| formula | space group | experimental value | method | enthalpy of formation [eV per atom] |
|---|---|---|---|---|
| Mg<sub>4</sub>W<sub>3</sub>O<sub>14</sub> | C2/c, no. 15 | - | r²SCAN+U | -2.42 |
| RaBaPt | F-43m, no. 216 | - | r²SCAN+rVV10 | -0.60 |
| K2BeSiS4 | C2/c | - | DFT-r2SCAN | -1.26 |
| CoNb<sub>4</sub>S<sub>9</sub> | Cm, no. 8 | - | r²SCAN+rVV10 | -0.95 |
| Lu<sub>2</sub>Y<sub>2</sub>Zr<sub>3</sub>N<sub>8</sub> | P4<sub>1</sub>2<sub>1</sub>2, no. 92 | - | DFT-HSE06 | -1.74 |
| Sn2O2I | I4/mmm | - | r²SCAN+rVV10 | -1.17 |
| Co<sub>5</sub>Ge<sub>2</sub>Bi | P6<sub>3</sub>/mmc, no. 194 | - | r²SCAN+rVV10 | 0.10 |
| ScZrCu<sub>2</sub>GeSi | I4mm, no. 107 | - | DFT-r2SCAN | -0.62 |
| Li6Nb2O7 | P-1 | - | DFT-r2SCAN | -2.44 |
| Cu6IrO8 | P2/m | - | DFT-r2SCAN | -0.67 |
| Hf<sub>3</sub>Zr<sub>3</sub>Os<sub>4</sub>Tl<sub>3</sub> | I4mm, no. 107 | - | DFT-r2SCAN | -0.42 |
| Ca<sub>5</sub>Mg<sub>4</sub>Si<sub>4</sub> | I4/m, no. 87 | - | DFT-r2SCAN | -0.42 |
| ZnNi12O6(OH)10F4 | C2/m | - | r²SCAN+U | -1.36 |
| Cs<sub>2</sub>InRhTe<sub>2</sub>Se<sub>2</sub> | P2/m, no. 10 | - | r²SCAN+rVV10 | -0.85 |
| PaNS | Pnma | - | optB86b-vdW | -1.91 |
| Zr2Mn2FeAl | Cmcm | - | DFT-r2SCAN | -0.27 |
| β-strontium monouranate | - | formation enthalpy -1990.8 kJ/mol, or -3.4389 eV/atom (β (orthorhombic), 298.15 K, solution calorimetry) | DFT-r2SCAN | -3.43 |
| MgAl<sub>2</sub>GeP<sub>4</sub> | I-42m, no. 121 | - | DFT-r2SCAN | -0.57 |
| B<sub>7</sub>AsP<sub>6</sub> | P3m1, no. 156 | - | DFT-r2SCAN | -0.41 |
| TiZnAl<sub>17</sub>As<sub>19</sub> | P1, no. 1 | - | r²SCAN+rVV10 | -0.57 |
| Cs<sub>6</sub>YSb<sub>3</sub> | P2<sub>1</sub>/m, no. 11 | - | r²SCAN+rVV10 | -0.68 |
| MoRe<sub>2</sub>B | Cmcm, no. 63 | - | DFT-PBEsol | -0.28 |
| LiNiAlBr<sub>6</sub> | P-1, no. 2 | - | DFT-r2SCAN | -1.16 |
| Y6Ge17 | P-62m | - | DFT-r2SCAN | -0.44 |